First-principles data

HISS gives La2Al3Sn (Pmm2, orthorhombic) an electronic density of states near the Fermi level (within about 0.2 eV) of 0.320 states/eV per atom.